First-principles data

Q: What does r²SCAN+rVV10 give for a rearranged configuration of a-SiO₂ with surface OH after HCl adsorption at 0.7 molecules/nm² (in-plane supercell area: 1.45 nm2) (remark: from a provisional projection; one patch of a glass that a learned potential made)?
A: The arithmetic mean of the H-Cl ICOHP over added H atoms bonded to 1 Cl is -7.62 eV and the mean ICOBI per H–Cl bond, added H with 1 Cl neighbours is 0.82.